Simulation summary

Within B2GP-PLYP-D3(BJ)//ωB97X-D3(BJ), the EI fragmentation pathway TiO + e⁻ → Ti⁺ + O + 2e⁻ (gas phase) (remark: not checked against measurements) is found to have a thermochemical threshold Eth(0 K) of 13.67 eV.
the gas-phase ion-pair formation e⁻ + ZrF2(NMe2)2 → ZrF(NMe2)2⁺ + F⁻ + e⁻ was studied in ωB97M-V//ωB97X-D3(BJ) (remark: not checked against measurements), where its thermochemical threshold Eth(0 K) equals 9.23 eV.
Within B2GP-PLYP-D3(BJ)//ωB97X-D3(BJ), ion-pair production in the gas phase (e + ZrF₂(NH₂) → ZrF(NH₂)⁺ + F⁻ + e) (remark: not checked against measurements) is found to have a thermochemical threshold Eth(0 K) of 10.16 eV.
Cl⁺ fragment ion production via e⁻ + Hf(SiH₃)Cl₃ → Hf(SiH₃)Cl₂ + Cl⁺ + 2e⁻ in the gas phase was studied in PBE0-D3(BJ)//ωB97X-D3(BJ) (remark: not checked against measurements), where its thermochemical threshold Eth(0 K) equals 18.37 eV.